{"compound": "aqueous cleavage of the Si-O bond of Si(OH)2-O in the ring Si(OH)2O(SiH2O)2 (a cluster model of strained SiO2) by HF2⁻ with NH4⁺", "system": "3 additional explicit water molecules, 1 M preassociated etchant, associative pathway", "method": "PBE0-D3(BJ)/SMD//B3LYP-D4", "remark": "this method missed its lab check", "Gibbs free energy barrier at 25 °C (largest rise from the reactants or any preceding minimum) [kJ mol⁻¹]": 52.6, "log₁₀(k_TST/s⁻¹) per bond (25 °C, [preassociated etchant] = 1 M)": 3.6}
{"compound": "Al–N bond cleavage in AlCl2(H2O)-NHAl(OH)2(H2O) (a cluster model of AlN) by H3PO4 in aqueous solution", "system": "3 additional explicit waters, etchant concentration 1 mol/L, via initial coordination of the entering group to the metal", "method": "LC-ωPBE-D3(BJ)/SMD//B3LYP-D4", "remark": "this method missed its lab check; the metal has fewer neighbors than in many solids, so may react far more easily than its film; the metal may hold too few waters; ωB97M-V's barriers on metals are below measured ones; forms with a further bridge, which can be much lower, were left out", "Gibbs free energy barrier at 25 °C (largest rise from the reactants or any preceding minimum) [kJ mol⁻¹]": 59.9, "log10 of the reaction rate per bond in 1/s from the Eyring equation at 25 °C with 1 M etchant": 2.3}
{"compound": "Si–O bond scission in Si(OH)3-OSiH3, a molecular model of SiO2, via acidic hydrolysis with H3O⁺ in water", "system": "plus 4 explicit H2O, etchant conc. 1 M, proceeding associatively on a path other than the lowest found", "method": "ωB97M-V/SMD//B3LYP-D4", "remark": "this method missed its lab check; probably too high, as the hydronium must stay beside the bond", "Gibbs free energy barrier at 25 °C (largest rise from the reactants or any preceding minimum) [kJ mol⁻¹]": 89.9}
{"compound": "the aqueous cleavage of the Si-N bond of Si(NHSiH3)(OH)2-NHSiH3 (a cluster model of silicon nitride) by HF2⁻", "system": "3 further explicit waters, etchant at 1 mol/L, a second alternative to the lowest path found, associative path", "method": "ωB97M-V/C-PCM//B3LYP-D4", "remark": "this method missed its lab check; ωB97M-V's Si-N barriers are far below those from measured etch rates", "Gibbs free energy barrier at 25 °C (largest rise from the reactants or any preceding minimum) [kJ mol⁻¹]": 57.6}
{"compound": "aqueous cleavage of the Si-O bond of Si(OH)2F-OH by two HF", "system": "3 additional explicit water molecules, 1 M preassociated etchant, associative pathway", "method": "r2SCAN-D4/SMD//B3LYP-D4", "remark": "this method missed its lab check", "Gibbs free energy barrier at 25 °C (largest rise from the reactants or any preceding minimum) [kJ mol⁻¹]": 36.7, "log₁₀(k_TST/s⁻¹) per bond (25 °C, [preassociated etchant] = 1 M)": 6.4}
{"compound": "H3O⁺-assisted cleavage of the Si–N bond by HF in water for the SiF3-NHBH2 cluster model of SiBN", "system": "3 additional explicit water molecules, 1 M preassociated etchant, associative pathway", "method": "ωB97M-V/SMD//B3LYP-D4", "remark": "this method missed its lab check; ωB97M-V's Si-N barriers are far below those from measured etch rates", "Gibbs free energy barrier at 25 °C (largest rise from the reactants or any preceding minimum) [kJ mol⁻¹]": 56.7, "log₁₀(k_TST/s⁻¹) per bond (25 °C, [preassociated etchant] = 1 M)": 2.9}
{"compound": "splitting of Si(CH3)(OH)2–CH3 (a cluster mimicking low-k organosilica) at the Si–C bond by HF under aqueous conditions", "system": "3 further explicit waters, etchant at 1 mol/L, a second alternative to the lowest path found, direct path with no adduct", "method": "ωB97M-V/C-PCM//B3LYP-D4", "remark": "this method missed its lab check", "Gibbs free energy barrier at 25 °C (largest rise from the reactants or any preceding minimum) [kJ mol⁻¹]": 179.6}
{"compound": "Si-N bond breaking by aqueous N(CH3)4⁺/OH⁻ etchant in the Si nitride model cluster Si(NHSiH3)2(NH2)-NHSiH3", "system": "3 additional explicit water molecules, 1 M preassociated etchant, associative pathway", "method": "ωB97M-V/C-PCM//B3LYP-D4", "remark": "this method missed its lab check; ωB97M-V's Si-N barriers are far below those from measured etch rates", "Gibbs free energy barrier at 25 °C (largest rise from the reactants or any preceding minimum) [kJ mol⁻¹]": 52.3, "log₁₀(k_TST/s⁻¹) per bond (25 °C, [preassociated etchant] = 1 M)": 3.6}
{"compound": "Sn–N bond breaking by HF2⁻(aq) in the Sn(OH)3-NHSn(OH)3 cluster model of an oxidized Sn nitride surface", "system": "3 additional explicit waters, etchant concentration 1 mol/L, via initial coordination of the entering group to the metal", "method": "LC-ωPBE-D3(BJ)/SMD//B3LYP-D4", "remark": "this method missed its lab check; the metal has fewer neighbors than in many solids, so may react far more easily than its film; the metal may hold too few waters; ωB97M-V's barriers on metals are below measured ones; forms with a further bridge, which can be much lower, were left out", "Gibbs free energy barrier at 25 °C (largest rise from the reactants or any preceding minimum) [kJ mol⁻¹]": 75.6, "log10 of the reaction rate per bond in 1/s from the Eyring equation at 25 °C with 1 M etchant": -0.5}
{"compound": "aqueous cleavage of the Si-O bond of Si-OH at a corner of the cage Si4O6, whose other corners bear H (a cluster model of SiO2) by OH⁻", "system": "3 extra explicit H2O, [etchant] = 1 M, associative pathway", "method": "r2SCAN-D4/SMD//B3LYP-D4", "remark": "this method missed its lab check", "Gibbs free energy barrier at 25 °C (largest rise from the reactants or any preceding minimum) [kJ mol⁻¹]": 59.4, "log10 of the reaction rate per bond in 1/s from the Eyring equation at 25 °C with 1 M etchant": 2.4}
{"compound": "NH2O⁻ attack on a SiH(GeH3)(OH)-GeH3 cluster representing SiGe with Si–Ge bond rupture in aqueous medium", "system": "plus 3 explicit H2O, etchant conc. 1 M, proceeding associatively on a path other than the lowest found", "method": "LC-ωPBE-D3(BJ)/SMD//B3LYP-D4", "remark": "this method missed its lab check; ωB97M-V's barriers for Ge and SiGe are far above those from measured etch rates", "Gibbs free energy barrier at 25 °C (largest rise from the reactants or any preceding minimum) [kJ mol⁻¹]": 53.1}
{"compound": "Si–Si bond scission by OH⁻ in water for the silicon model cluster SiF3–SiH2F", "system": "plus 3 explicit H2O, etchant conc. 1 M, proceeding associatively on a path other than the lowest found", "method": "ωB97M-V/C-PCM//B3LYP-D4", "remark": "this method missed its lab check; rough, as a constrained structure stands in for a saddle", "Gibbs free energy barrier at 25 °C (largest rise from the reactants or any preceding minimum) [kJ mol⁻¹]": 78.9}
{"compound": "Sc–O bond cleavage in Sc(OH)F(H2O)-OSc(OH)2(H2O) (a cluster model of Sc2O3) by H3PO4 in aqueous solution", "system": "explicit solvation by 3 extra H2O, etchant conc. 1 M, alternate mechanism to the lowest found, via initial addition of the new ligand to the metal", "method": "LC-ωPBE-D3(BJ)/SMD//B3LYP-D4", "remark": "this method missed its lab check; the metal has fewer neighbors than in many solids, so may react far more easily than its film; the metal may hold too few waters; ωB97M-V's barriers on metals are below measured ones; forms with a further bridge, which can be much lower, were left out", "Gibbs free energy barrier at 25 °C (largest rise from the reactants or any preceding minimum) [kJ mol⁻¹]": 49.1}
{"compound": "Si-N bond breaking by aqueous NH4⁺/HF2⁻ etchant in the Si nitride model cluster Si(OH)3-NHSi(OH)3", "system": "1 M pre-complexed etchant, +3 explicit H2O, associative route, alternative to the lowest route found", "method": "r2SCAN-D4/SMD//B3LYP-D4", "remark": "this method missed its lab check; ωB97M-V's Si-N barriers are far below those from measured etch rates", "Gibbs free energy barrier at 25 °C (largest rise from the reactants or any preceding minimum) [kJ mol⁻¹]": 38.3}
{"compound": "the aqueous cleavage of the Si-O bond of Si(OSiH3)2(OH)-OH (a cluster model of SiO2) by H2F3⁻", "system": "3 further explicit waters, etchant at 1 mol/L, an alternative to the lowest path found, associative path", "method": "r2SCAN-D4/SMD//B3LYP-D4", "remark": "this method missed its lab check", "Gibbs free energy barrier at 25 °C (largest rise from the reactants or any preceding minimum) [kJ mol⁻¹]": 43.0}
{"compound": "the aqueous cleavage of the In-O bond of In(OH)2(H2O)-OSi(OH)3 (a cluster model of a silicate of In) by HCl", "system": "3 further explicit waters, etchant at 1 mol/L, its parts already together, a path on which the metal first binds the new group", "method": "PBE0-D3(BJ)/SMD//B3LYP-D4", "remark": "this method missed its lab check; the metal has fewer neighbors than in many solids, so may react far more easily than its film; the metal may hold too few waters; ωB97M-V's barriers on metals are below measured ones; forms with a further bridge, which can be much lower, were left out", "Gibbs free energy barrier at 25 °C (largest rise from the reactants or any preceding minimum) [kJ mol⁻¹]": 23.8, "log₁₀(k_TST/s⁻¹) per bond (25 °C, [preassociated etchant] = 1 M)": 8.6}
{"compound": "the aqueous oxidation of the Si-Ge bond of Si(GeH3)(OH)2-GeH3 (a cluster model of SiGe) by H2SO5", "system": "3 further explicit waters, etchant at 1 mol/L, its parts already together, multistep oxidation", "method": "ωB97M-V/C-PCM//B3LYP-D4", "remark": "this method missed its lab check; ωB97M-V's barriers for Ge and SiGe are far above those from measured etch rates", "Gibbs free energy barrier at 25 °C (largest rise from the reactants or any preceding minimum) [kJ mol⁻¹]": 79.8, "log₁₀(k_TST/s⁻¹) per bond (25 °C, [preassociated etchant] = 1 M)": -1.2}
{"compound": "splitting in aqueous solution, by the F⁻ anion with the NH4⁺ cation, of the Si–N bond in the Si(NH2)(OH)2-N(SiH3)2 cluster used to model silicon nitride", "system": "3 additional explicit water molecules, 1 M preassociated etchant, associative pathway", "method": "ωB97M-V/SMD//B3LYP-D4", "remark": "this method missed its lab check; ωB97M-V's Si-N barriers are far below those from measured etch rates", "Gibbs free energy barrier at 25 °C (largest rise from the reactants or any preceding minimum) [kJ mol⁻¹]": 48.9, "log₁₀(k_TST/s⁻¹) per bond (25 °C, [preassociated etchant] = 1 M)": 4.2}
{"compound": "H3O⁺-assisted cleavage of the Si-Si bond in the silicon model cluster SiH(SiH3)(OH)-SiH3 by HF in water", "system": "1 M pre-complexed etchant, +3 explicit H2O, associative route, alternative to the lowest route found", "method": "DLPNO-CCSD(T)/CBS//B3LYP-D4 plus ωB97M-V/SMD solvation", "remark": "this method missed its lab check", "Gibbs free energy barrier at 25 °C (largest rise from the reactants or any preceding minimum) [kJ mol⁻¹]": 122.9}
{"compound": "wet-etch step in which aqueous NH2O⁻ cleaves the SiC or SiCO model cluster Si(OH)2F-CH2SiH3 at the Si-C bond", "system": "3 extra explicit H2O, [etchant] = 1 M, associative pathway", "method": "LC-ωPBE-D3(BJ)/SMD//B3LYP-D4", "remark": "this method missed its lab check; B3LYP-D4 and ωB97M-V disagree, so the saddle may be misplaced", "Gibbs free energy barrier at 25 °C (largest rise from the reactants or any preceding minimum) [kJ mol⁻¹]": 143.7, "log10 of the reaction rate per bond in 1/s from the Eyring equation at 25 °C with 1 M etchant": -12.4}
{"compound": "the aqueous cleavage of the Hf-O bond of Hf(OH)F2-OHf(OH)3 (a cluster model of HfO2) by H3PO4", "system": "3 further explicit waters, etchant at 1 mol/L, an alternative to the lowest path found, a path on which the metal first binds the new group", "method": "LC-ωPBE-D3(BJ)/SMD//B3LYP-D4", "remark": "this method missed its lab check; the metal has fewer neighbors than in many solids, so may react far more easily than its film; the metal may hold too few waters; ωB97M-V's barriers on metals are below measured ones; forms with a further bridge, which can be much lower, were left out", "Gibbs free energy barrier at 25 °C (largest rise from the reactants or any preceding minimum) [kJ mol⁻¹]": 59.1}
{"compound": "aqueous cleavage of the Si-C bond of Si(OH)2-CH2 in the ring Si(OH)2CH2(SiH2CH2) (a cluster model of SiC or SiCO) by acid hydrolysis with H3O⁺", "system": "3 additional explicit waters, 1 M etchant, alternative (not the lowest) path, dissociative mechanism", "method": "ωB97M-V/C-PCM//B3LYP-D4", "remark": "this method missed its lab check; rough, as a constrained structure stands in for a saddle; probably too high, as the hydronium must stay beside the bond", "Gibbs free energy barrier at 25 °C (largest rise from the reactants or any preceding minimum) [kJ mol⁻¹]": 111.1}
{"compound": "the aqueous cleavage of the Si-O bond of SiF3-OSiH3 (a cluster model of SiO2) by H3PO4", "system": "2 further explicit waters, etchant at 1 mol/L, associative path", "method": "LC-ωPBE-D3(BJ)/SMD//B3LYP-D4", "remark": "this method missed its lab check", "Gibbs free energy barrier at 25 °C (largest rise from the reactants or any preceding minimum) [kJ mol⁻¹]": 48.5, "log10 of the reaction rate per bond in 1/s from the Eyring equation at 25 °C with 1 M etchant": 4.3}
{"compound": "the aqueous cleavage of the Si-N bond of SiF3-N(SiH3)2 (a cluster model of silicon nitride) by F⁻", "system": "1 further explicit water, etchant at 1 mol/L, an alternative to the lowest path found, associative path", "method": "r2SCAN-D4/SMD//B3LYP-D4", "remark": "this method missed its lab check; rough, as a constrained structure stands in for a saddle; with so few waters the barrier may be far off; ωB97M-V's Si-N barriers are far below those from measured etch rates", "Gibbs free energy barrier at 25 °C (largest rise from the reactants or any preceding minimum) [kJ mol⁻¹]": 67.4}
{"compound": "H2O2-mediated Sc–O bond scission in the Sc2O3 model cluster Sc(OH)2(H2O)-OSc(OH)2(H2O) in water without cleavage of the etchant's O–O bond", "system": "3 additional explicit waters, etchant concentration 1 mol/L, via initial coordination of the entering group to the metal", "method": "ωB97M-V/C-PCM//B3LYP-D4", "remark": "this method missed its lab check; the metal has fewer neighbors than in many solids, so may react far more easily than its film; the metal may hold too few waters; ωB97M-V's barriers on metals are below measured ones; forms with a further bridge, which can be much lower, were left out", "maximum Gibbs energy rise from the reactants or any on- or off-path minimum to a later transition state at 25 °C [kJ mol⁻¹]": 42.4, "log10 of the reaction rate per bond in 1/s from the Eyring equation at 25 °C with 1 M etchant": 5.4}
{"compound": "the aqueous cleavage of the Si-N bond of Si(NH2)F2-N(SiH3)2 (a cluster model of silicon nitride) by F⁻", "system": "3 further explicit waters, etchant at 1 mol/L, a second alternative to the lowest path found, associative path", "method": "LC-ωPBE-D3(BJ)/SMD//B3LYP-D4", "remark": "this method missed its lab check; ωB97M-V's Si-N barriers are far below those from measured etch rates", "Gibbs free energy barrier at 25 °C (largest rise from the reactants or any preceding minimum) [kJ mol⁻¹]": 69.3}
{"compound": "hydrolytic Si–N bond cleavage in the silicon nitride model cluster Si(NHSiH3)2(OH)–NHSiH3 by water with CH₃COOH assistance in the aqueous phase", "system": "plus 3 explicit H2O, etchant conc. 1 M, proceeding associatively on a path other than the lowest found", "method": "PBE0-D3(BJ)/SMD//B3LYP-D4", "remark": "this method missed its lab check; ωB97M-V's Si-N barriers are far below those from measured etch rates", "Gibbs free energy barrier at 25 °C (largest rise from the reactants or any preceding minimum) [kJ mol⁻¹]": 64.9}
{"compound": "aqueous oxidation of the Si-Si bond of SiF3-SiH2PH2 (a cluster model of phosphorus-doped silicon) by H2O2", "system": "3 additional explicit water molecules, 1 M etchant, stepwise oxidation", "method": "ωB97M-V/SMD//B3LYP-D4", "remark": "this method missed its lab check", "Gibbs free energy barrier at 25 °C (largest rise from the reactants or any preceding minimum) [kJ mol⁻¹]": 60.4, "log10 of the reaction rate per bond in 1/s from the Eyring equation at 25 °C with 1 M etchant": 2.2, "log10 of the dilute-limit bimolecular TST rate constant per bond in M⁻¹ s⁻¹ at 25 °C": 2.2}
{"compound": "wet-etch step in which water, helped by H3PO4, breaks the Si-Si bond of Si(OH)2-Si on an edge of a ten-atom silicon cluster terminated by H (cluster model of the (100) Si face)", "system": "plus 3 explicit H2O, etchant conc. 1 M, proceeding associatively on a path other than the lowest found", "method": "LC-ωPBE-D3(BJ)/SMD//B3LYP-D4", "remark": "this method missed its lab check", "Gibbs free energy barrier at 25 °C (largest rise from the reactants or any preceding minimum) [kJ mol⁻¹]": 100.0}
{"compound": "the aqueous cleavage of the Ge-Si bond of Ge(OH)2-Si on an edge of a ten-atom cage cut from silicon and capped with H, as on a (100) face, with Si elsewhere (a cluster model of SiGe) by water", "system": "3 further explicit waters, in pure water, direct path with no adduct", "method": "PBE0-D3(BJ)/SMD//B3LYP-D4", "remark": "this method missed its lab check; rough, as its top isn't a saddle; ωB97M-V's barriers for Ge and SiGe are far above those from measured etch rates", "Gibbs free energy barrier at 25 °C (largest rise from the reactants or any preceding minimum) [kJ mol⁻¹]": 127.8, "log10 of the reaction rate per bond in 1/s from the Eyring equation for pure water at 25 °C": -9.6}
{"compound": "Si-H bond scission in Si(OSiH3)2(SiH3)-H by water, helped by H3PO4, in aqueous solution (cluster model of native silicon oxide)", "system": "plus 3 explicit H2O, etchant conc. 1 M, proceeding associatively on a path other than the lowest found", "method": "PBE0-D3(BJ)/SMD//B3LYP-D4", "remark": "this method missed its lab check", "Gibbs free energy barrier at 25 °C (largest rise from the reactants or any preceding minimum) [kJ mol⁻¹]": 93.2}
{"compound": "H3PO4-mediated hydrolytic cleavage of the silicon–hydrogen bond of Si(SiH3)2(OH)-H (a molecular model of silicon) in water", "system": "3 extra explicit H2O, [etchant] = 1 M, associative pathway", "method": "r2SCAN-D4/SMD//B3LYP-D4", "remark": "this method missed its lab check", "Gibbs free energy barrier at 25 °C (largest rise from the reactants or any preceding minimum) [kJ mol⁻¹]": 92.5, "log10 of the reaction rate per bond in 1/s from the Eyring equation at 25 °C with 1 M etchant": -3.4}